Simulation summary

crystal, symmetry, system, functional, remark, result
Si(100)-(2×1) with one H on each dimer atom and adsorbed TaF5, -, "undissociated, 0.85 molecules/nm²", r²SCAN+rVV10, -, "E_def(surface) 0.08 eV; adsorbate distortion energy 0.22 eV; adsorbate-slab interaction energy, excluding deformation energies -0.89 eV; non-local van der Waals contribution to the adsorption energy -0.28 eV; change in vibrational zero-point energy (ZPE) due to adsorption 0.01 eV; highest harmonic ν̃ of the adsorbate 707 cm-1"
WC, P-6m2, "Co migration by the vacancy mechanism, on C's site, paired with a vacancy of C", PBEsol on r²SCAN geometries, not checked against measurements; activation energies built on it missed their lab check, "migration energy in the (001) plane 3.11 eV; upper-bound activation energy for migration in three dimensions 4.86 eV; maximum saddle-point energy of the dopant-moving jumps, with the lowest dopant–vacancy pair as zero 3.11 eV"
adatom of H on the Se face on free-standing monolayer MoSSe (Janus 2H), -, -, r²SCAN+rVV10, -, stable defect charge q (E_F = midgap) 0.00 e
elementary step WO2I2* + * → WO2I* + I* on W(110), -, -, harmonic transition-state theory on optB88-vdW//rev-vdW-DF2, the same calculation in rev-vdW-DF2 missed its lab check on barriers, "log10 of the rate constant of the forward reaction in s⁻¹ at 200 °C 10.4; log10 of the rate constant of the forward reaction in s⁻¹ at 300 °C 10.8; log10 of the rate constant of the forward reaction in s⁻¹ at 400 °C 11.0; log10 of the reverse rate coefficient in s⁻¹ per surface site at 300 °C, for unit coverages of the reacting species 10.5; log10 of the reaction probability per gas-surface collision at 300 °C 0.0"
monoclinic HfO2, P21/c, "Ti on Hf's site, charge -2, spin 1, about C1 symmetry, nucleus: O with 3 Hf at 2.09 to 2.21 Å and 1 Ti at 2.26 Å, 2.26 Å from the atom with the most spin", DD-PBE0 on HSE06 geometries, -, isotropic ¹⁷O HFCC 1.25 MHz; electron–nuclear dipolar coupling constant T for ¹⁷O (A∥ = A_iso + 2T) -1.26 MHz; eQV_zz/h at the ¹⁷O nucleus 0.37 MHz; atomic spin population (Voronoi partitioning) 0.039 electrons
"BF3 adsorbed on bare α-quartz SiO2(0001), closed by siloxane bridges", -, "coverage 0.70 per nm², intact", rev-vdW-DF2//r²SCAN+rVV10, not checked against measurements, E_ad (negative values indicate attraction to the surface) -0.22 eV
InGaZnO4 (amorphous), -, "O atom (bonded to 2 In, 1 Ga and 1 Zn; 3.30 Å from the defect) at an O vacancy (charge +2; the missing O was bonded to 2 Ga and 1 Zn; nearest metals Ga at 2.3 Å, Zn at 2.4 Å, Ga at 2.4 Å, Ga at 3.1 Å and In at 3.5 Å)", LAK on r²SCAN geometries, "such values missed their lab check; a learned potential made the glass; the sign means little, as η is near 1", nuclear quadrupole coupling constant C_Q of ¹⁷O 1.62 MHz
isolated neutral Mg–Au diatomic system, -, "lowest electronic state found, head-on collision, vs. center-of-mass energy", scalar-relativistic LDA, not checked against measurements, minimum internuclear distance at a collision energy of 1 eV 1.810 Å; minimum internuclear distance at a collision energy of 3 eV 1.711 Å; minimum internuclear distance at a collision energy of 10 eV 1.523 Å; minimum internuclear distance at a collision energy of 30 eV 1.297 Å; minimum internuclear distance at a collision energy of 100 eV 1.031 Å; minimum internuclear distance at a collision energy of 300 eV 0.787 Å
gas-phase reaction IrF(CO)2⁻ → Ir(CO)2 + F⁻, -, -, ωB97M-V//ωB97X-D3(BJ), not checked against measurements, 0 K dissociation energy 2.97 eV
(111) face of bare gold, -, "ordered monolayer of the thiol C12H26S (R-SH → RS* + ½ H2, R = dodecyl), 5.49 molecules/nm², 2 per cell", BEEF-vdW on rev-vdW-DF2 geometries, not checked against measurements; without the herringbone reconstruction, WF of the uncoated surface 5.37 eV
V_O with added H near the a-HfO2/a-In2O3 interface, -, "in the amorphous HfO2, 5.4 Å away from interface 1", HISS, one site in one model; a nearby site is lower; a lower state of another sort isn't counted; a lower structure may be missing; the passivant doesn't stay bonded at the defect; includes a wider rearrangement of the stack; not checked against measurements, passivation energy with respect to molecular H2 for E_F at midgap of amorphous In2O3 (exothermic < 0) -4.02 eV
Si–O bond cleavage in Si(OH)3-OB(OH)2 (a borosilicate glass cluster model) by OH⁻ in aqueous solution, -, "3 extra explicit H2O, [etchant] = 1 M, associative pathway", r²SCAN-D4/SMD//B3LYP-D4, this method missed its lab check, "ΔG of the reactant complex vs. separated reactants (25 °C) -33.6 kJ/mol; relative Gibbs energy of TS1 (Si-O bond forming and H transfer, 25 °C, separated reactants taken as zero) 23.4 kJ/mol; ΔG_IM relative to the sum of the isolated reactants (adduct intermediate, T = 25 °C) -2.8 kJ/mol; Gibbs energy at 25 °C of the second transition state, where the silicon–oxygen bond breaks, referenced to infinitely separated reactants 14.9 kJ/mol; Gibbs free energy of the product complex relative to the separated reactants at 25 °C -33.4 kJ/mol"
the gas-phase ligand exchange NbBr5 + AlH3 → NbHBr4 + AlH2Br, -, -, ωB97M-V//ωB97X-D3(BJ), -, Eckart tunneling coefficient of the highest-lying transition state at 100 °C 1; Eckart tunneling coefficient of the highest-lying transition state at 200 °C 1; Eckart tunneling coefficient of the highest-lying transition state at 300 °C 1; Eckart tunneling coefficient of the highest-lying transition state at 400 °C 1
bare α-Al2O3(0001), -, "band of the skeletal bend at Al bonded to six O (mixed with the Hf-O stretch of O bonded to three Al and Hf; antisymmetric Al-O stretch of O bonded to three Al and Hf; one mode per cell) at the reacting site after the step HfCl4 → HfCl3* + Cl*, 1.4 nm² cell", PBEsol, not checked against measurements; the product may have lower forms, infrared intensity per cell for polarization perpendicular to the surface 65 km/mol
the gas-phase dissociative ionization e⁻ + RuF(CO) → Ru(CO)⁺ + F + 2 e⁻, -, -, ωB97M-V//ωB97X-D3(BJ), not checked against measurements, thermochemical reaction threshold ΔE(0 K) 11.72 eV
clean (111) surface of rhodium, -, "O atom (bonded to S, and to Rh of the surface) of intact adsorbed SO2, coverage 1.01 × 10¹⁴ cm⁻²", r²SCAN ΔSCF on r²SCAN+rVV10 geometries, -, O 1s core-electron binding energy (CEBE) from E_F on a scale anchored to one measured line 530.14 eV
"Mo(110)-(2×1)-O (θ = 1/2, 3-fold hollow sites)", -, "S atom (bonded to H and C, and to Mo of the surface; donating an H bond to O) of intact adsorbed MeSH, coverage 0.89 × 10¹⁴ cm⁻²", r²SCAN on r²SCAN+rVV10 geometries, "at best metastable, as a reacted form is lower", net Bader charge of the sulfur atom in the ground state -0.04 e; atoms-in-molecules (AIM) charge on S with the core vacancy present and its charge counted -0.15 e; increase in the adsorbate's Bader electron population with the core hole (an overestimate of the charge transfer) 0.55
AlH(CH3)2* → AlH(CH3)* + CH3* on Al/Rh-terminated RhAl(110), -, -, harmonic transition-state theory on r²SCAN+rVV10//rev-vdW-DF2, "the same calculation in rev-vdW-DF2 missed its lab check on barriers; a bond is so stretched that an adsorbate may be little more than its pieces; only an estimate, as no saddle converged", "log10 of the rate constant of the forward reaction in s⁻¹ at 200 °C 10.4; log10 of the rate constant of the forward reaction in s⁻¹ at 300 °C 10.7; log10 of the rate constant of the forward reaction in s⁻¹ at 400 °C 10.9; log10 of the reverse rate coefficient in s⁻¹ per surface site at 300 °C, for unit coverages of the reacting species 8.0"
SiCl2F(ads) → SiCl2(ads) + F(ads) on Si-terminated C54-phase TiSi2(111), -, -, rev-vdW-DF2, not checked against measurements, ΔE_r (each adsorbed species calculated separately) 0.32 eV
the gas-phase ion-pair formation e⁻ + PH(OH) → PH⁺ + OH⁻ + e⁻, -, -, ωB97M-V//ωB97X-D3(BJ), not checked against measurements, thermochemical reaction threshold ΔE(0 K) 12.12 eV
reaction of the silicon oxynitride model cluster SiF3-OSi(NH2)3 with aqueous HF2⁻ to break the Si–O bond, -, "3 extra explicit H2O, [etchant] = 1 M, associative pathway", r²SCAN-D4/SMD//B3LYP-D4, this method missed its lab check, ΔG‡ at 25 °C (maximum rise in G from the reactants or any prior minimum) 55.8 kJ/mol; log10 of the reaction rate per bond in 1/s from the Eyring equation at 25 °C with 1 M etchant 3.0
cubic BAs, F-43m, "vacancy of B next to interstitial H, in its lowest form at each charge", HSE06, it may have changed its form; not checked against measurements, "thermodynamic transition level -1/-2 above the valence band edge for -2% biaxial strain on (001), in the most stable defect orientation 1.114 eV; thermodynamic transition level -1/-2 above the valence band edge for +2% biaxial strain on (001), in the most stable defect orientation 0.974 eV; Fermi level above E_V at which the stable charge state changes between -1 and -2, for the lowest-energy defect orientation at -1% strain under uniaxial stress along [110] 1.075 eV"
amorphous InZnO_x (In/Zn = 1/2), -, "O atom (bonded to 4 In at 2.11 to 2.27 Å), melt-quench model no. 2, without defects", r²SCAN with semicore states, such values missed their lab check; a learned potential made the glass, nuclear quadrupole coupling constant C_Q of ¹⁷O 2.32 MHz
hexagonal Sc, "P63/mmc, No. 194", "four-layer ABC-stacked (cubic) inclusion on (0001), for the two interfaces together", r2SCAN, not checked against measurements, planar fault energy 403 mJ/m²; unrelaxed fault energy 424 mJ/m²